DFT results

DFT-r2SCAN gives a (001)-oriented surface of tetragonal BaPdSi3 in I4mm, #107 (terminated by half a plane of Ba over Si) an E_vac − E_F of 1.98 eV.
r2SCAN+rVV10 gives a (100)-oriented surface of monoclinic SiSe2 in P2_1/c, #14 (terminated by Se over Se and Si, from the bulk band edges) an IP of 6.08 eV.